Relaxed structures from a DFT study of Zn on Ga's site next to interstitial F in GaN (P63mc)

They can include metastable forms, forms that only their symmetry keeps from distorting, and reference structures, such as a clean host or a free molecule. Many lattices were held, and may come from another functional. Learned potentials proposed many of the starting structures, and made any amorphous part.

A supercell with the defect (1 F, 35 Ga, 36 N and 1 Zn atoms), relaxed in r2SCAN:
73
Lattice="-7.9599 2.7574 5.1846 7.9599 -2.7574 5.1846 4.7759 8.2721 5.1846" pbc="T T T"
N 0.004 1.792 1.911
Ga -1.593 0.924 2.595
Ga 1.596 0.887 2.587
N 0.497 3.392 4.356
N 6.34 -1.841 4.528
N 1.675 0.812 4.533
N -3.384 3.67 4.535
N 3.22 3.663 4.537
N -1.583 0.938 4.55
N 4.782 0.91 4.582
F -0.997 3.611 4.58
Ga 4.77 -0.923 5.204
Ga 0.096 1.643 5.205
Ga 3.199 1.823 5.192
Ga 6.369 1.842 5.188
Ga -3.193 1.882 5.19
Ga 1.699 4.641 5.228
Ga 4.792 4.602 5.2
Ga 3.182 7.364 5.181
Zn -2.134 4.936 5.425
N -3.19 1.85 7.142
N 0.006 1.84 7.122
N 3.181 1.845 7.131
N -4.798 4.6 7.149
N 1.585 4.605 7.148
N 4.77 4.591 7.141
N 7.967 4.59 7.147
N 6.373 7.33 7.13
N -0.002 7.36 7.147
N 3.182 7.356 7.131
N 4.78 -0.914 7.153
N 6.403 1.82 7.163
N -1.63 4.626 7.272
Ga 8.05 0.887 7.599
Ga -1.604 0.931 7.766
Ga 1.602 0.915 7.777
Ga 4.775 0.929 7.81
Ga -3.203 3.674 7.82
Ga -0.029 3.692 7.755
Ga 3.185 3.672 7.781
Ga 6.373 3.673 7.796
Ga 9.557 3.681 7.773
Ga -4.757 6.441 7.767
Ga 4.773 6.433 7.773
Ga 7.968 6.424 7.783
Ga -1.585 6.462 7.829
Ga 1.588 6.454 7.776
Ga 0.009 9.195 7.794
N 1.524 0.901 9.714
N 0.001 3.675 9.727
N 3.172 3.689 9.725
N 9.549 3.671 9.729
N 6.335 3.809 9.708
N 7.992 6.408 9.733
N 1.586 6.458 9.719
N 4.753 6.482 9.724
N -3.194 9.19 9.732
N 0.003 9.186 9.74
N -1.583 6.45 9.772
Ga -0.039 1.822 10.335
Ga 1.594 4.621 10.323
Ga 3.067 1.845 10.374
Ga 7.948 4.58 10.38
Ga 4.742 4.667 10.363
Ga 6.402 7.283 10.376
Ga 0.005 7.365 10.389
Ga 3.163 7.373 10.37
Ga -1.593 10.099 10.365
N 1.646 4.625 12.265
N 4.784 4.612 12.324
N 6.373 7.346 12.327
N 3.183 7.364 12.322
Ga 4.773 6.445 12.967

A supercell with the defect (1 F, 35 Ga, 36 N and 1 Zn atoms), relaxed in HSE06:
73
Lattice="-7.9599 2.7574 5.1846 7.9599 -2.7574 5.1846 4.7759 8.2721 5.1846" pbc="T T T"
N 0.005 1.789 1.908
Ga -1.593 0.922 2.592
Ga 1.598 0.885 2.584
N 0.467 3.395 4.357
N 6.34 -1.844 4.528
N 1.676 0.815 4.532
N -1.581 0.941 4.549
N -3.383 3.67 4.535
N 3.225 3.662 4.537
N 4.782 0.908 4.584
F -0.963 3.643 4.604
Ga 4.771 -0.925 5.204
Ga 0.099 1.637 5.204
Ga 3.202 1.823 5.192
Ga 6.369 1.841 5.186
Ga -3.194 1.885 5.189
Ga 1.701 4.631 5.219
Ga 4.793 4.6 5.198
Ga 3.181 7.36 5.179
Zn -2.144 4.946 5.434
N -3.19 1.848 7.143
N 0.006 1.837 7.121
N 3.181 1.844 7.132
N -4.796 4.598 7.147
N 1.584 4.601 7.142
N 4.77 4.591 7.14
N 7.969 4.588 7.147
N 6.373 7.328 7.13
N -0.001 7.358 7.147
N 3.181 7.354 7.13
N 4.781 -0.916 7.153
N 6.405 1.818 7.164
N -1.632 4.627 7.285
Ga 8.051 0.881 7.588
Ga -1.604 0.928 7.765
Ga 1.602 0.913 7.775
Ga 4.776 0.927 7.812
Ga -3.203 3.671 7.823
Ga -0.03 3.69 7.757
Ga 3.185 3.671 7.779
Ga 6.373 3.674 7.796
Ga 9.557 3.678 7.772
Ga -4.754 6.438 7.766
Ga 1.588 6.449 7.772
Ga 4.773 6.433 7.77
Ga 7.969 6.422 7.782
Ga -1.585 6.462 7.832
Ga 0.01 9.194 7.793
N 1.524 0.899 9.713
N 0.002 3.672 9.731
N 3.172 3.689 9.724
N 9.548 3.664 9.729
N 6.332 3.819 9.707
N 7.992 6.409 9.733
N 1.587 6.455 9.717
N 4.752 6.486 9.722
N -3.193 9.189 9.731
N 0.004 9.185 9.74
N -1.581 6.45 9.775
Ga -0.038 1.818 10.332
Ga 1.596 4.619 10.322
Ga 3.067 1.84 10.368
Ga 7.946 4.581 10.378
Ga 4.74 4.674 10.358
Ga 6.403 7.285 10.373
Ga 0.006 7.364 10.387
Ga 3.163 7.375 10.367
Ga -1.593 10.098 10.363
N 1.646 4.621 12.265
N 4.784 4.611 12.322
N 6.373 7.344 12.326
N 3.183 7.363 12.32
Ga 4.774 6.444 12.964

A supercell with the defect (1 F, 35 Ga, 36 N and 1 Zn atoms), relaxed in PBEsol:
73
Lattice="-7.9599 2.7574 5.1846 7.9599 -2.7574 5.1846 4.7759 8.2721 5.1846" pbc="T T T"
N 0.006 1.789 1.908
Ga -1.591 0.923 2.596
Ga 1.597 0.886 2.587
N 0.482 3.39 4.355
N 6.34 -1.843 4.528
N 1.679 0.81 4.532
N -3.377 3.672 4.536
N 3.217 3.661 4.537
N -1.581 0.938 4.551
N 4.783 0.909 4.582
F -1.014 3.613 4.566
Ga 4.771 -0.924 5.205
Ga 0.1 1.641 5.205
Ga 3.201 1.821 5.192
Ga 6.37 1.842 5.187
Ga -3.192 1.881 5.19
Ga 1.69 4.635 5.223
Ga 4.79 4.601 5.2
Ga 3.181 7.362 5.181
Zn -2.135 4.947 5.432
N -3.189 1.849 7.142
N 0.007 1.837 7.123
N 3.182 1.844 7.131
N -4.796 4.599 7.148
N 1.585 4.604 7.146
N 4.77 4.591 7.14
N 7.968 4.589 7.147
N 6.374 7.328 7.131
N -0.001 7.359 7.146
N 3.183 7.355 7.131
N 4.781 -0.915 7.154
N 6.406 1.818 7.161
N -1.63 4.627 7.273
Ga 8.055 0.883 7.595
Ga -1.603 0.929 7.766
Ga 1.604 0.914 7.776
Ga 4.778 0.929 7.809
Ga -3.202 3.673 7.821
Ga -0.028 3.69 7.754
Ga 3.185 3.672 7.779
Ga 6.373 3.672 7.795
Ga 9.557 3.68 7.773
Ga -4.756 6.44 7.767
Ga 4.774 6.433 7.772
Ga 7.969 6.423 7.784
Ga -1.585 6.463 7.83
Ga 1.589 6.452 7.775
Ga 0.011 9.194 7.794
N 1.528 0.9 9.714
N 0.001 3.673 9.726
N 3.172 3.689 9.723
N 9.548 3.668 9.729
N 6.334 3.812 9.707
N 7.993 6.408 9.733
N 1.586 6.458 9.718
N 4.753 6.482 9.723
N -3.193 9.19 9.732
N 0.005 9.186 9.74
N -1.584 6.451 9.773
Ga -0.037 1.82 10.333
Ga 1.595 4.621 10.321
Ga 3.07 1.846 10.374
Ga 7.948 4.58 10.38
Ga 4.74 4.668 10.362
Ga 6.403 7.281 10.376
Ga 0.004 7.364 10.389
Ga 3.164 7.373 10.37
Ga -1.592 10.098 10.366
N 1.648 4.624 12.262
N 4.784 4.611 12.324
N 6.374 7.345 12.326
N 3.184 7.363 12.321
Ga 4.774 6.445 12.967

A supercell with the defect (1 F, 35 Ga, 36 N and 1 Zn atoms), relaxed in RPBE:
73
Lattice="-7.9599 2.7574 5.1846 7.9599 -2.7574 5.1846 4.7759 8.2721 5.1846" pbc="T T T"
N 0.004 1.789 1.909
Ga -1.592 0.923 2.597
Ga 1.595 0.886 2.587
N 0.502 3.387 4.353
N 6.338 -1.842 4.527
N 1.681 0.806 4.532
N -3.386 3.67 4.533
N 3.22 3.663 4.536
N -1.584 0.937 4.551
N 4.782 0.909 4.583
F -1.012 3.606 4.566
Ga 4.77 -0.924 5.206
Ga 0.1 1.636 5.206
Ga 3.199 1.823 5.191
Ga 6.37 1.842 5.185
Ga -3.192 1.882 5.19
Ga 1.694 4.641 5.229
Ga 4.791 4.602 5.2
Ga 3.181 7.363 5.18
Zn -2.148 4.95 5.436
N -3.189 1.849 7.142
N 0.007 1.838 7.123
N 3.182 1.845 7.13
N -4.797 4.6 7.149
N 1.585 4.604 7.149
N 4.771 4.591 7.141
N 7.969 4.589 7.147
N 6.374 7.328 7.13
N -0.001 7.359 7.146
N 3.183 7.356 7.131
N 4.781 -0.914 7.154
N 6.405 1.819 7.16
N -1.626 4.624 7.277
Ga 8.054 0.886 7.593
Ga -1.603 0.93 7.765
Ga 1.604 0.914 7.776
Ga 4.778 0.931 7.808
Ga -3.203 3.672 7.821
Ga -0.027 3.688 7.753
Ga 3.186 3.671 7.78
Ga 6.374 3.671 7.793
Ga 9.557 3.68 7.774
Ga -4.755 6.441 7.767
Ga 4.774 6.433 7.771
Ga 7.969 6.423 7.784
Ga -1.583 6.463 7.831
Ga 1.589 6.453 7.776
Ga 0.011 9.195 7.795
N 1.523 0.898 9.713
N 0.002 3.673 9.726
N 3.173 3.689 9.724
N 9.548 3.669 9.728
N 6.337 3.812 9.704
N 7.995 6.405 9.733
N 1.585 6.458 9.717
N 4.752 6.485 9.722
N -3.194 9.19 9.732
N 0.005 9.186 9.74
N -1.583 6.451 9.774
Ga -0.041 1.821 10.333
Ga 1.594 4.621 10.319
Ga 3.062 1.847 10.375
Ga 7.949 4.578 10.381
Ga 4.741 4.671 10.36
Ga 6.404 7.277 10.377
Ga 0.005 7.365 10.39
Ga 3.162 7.373 10.371
Ga -1.592 10.098 10.365
N 1.65 4.627 12.261
N 4.786 4.611 12.323
N 6.374 7.345 12.327
N 3.184 7.363 12.322
Ga 4.775 6.445 12.967
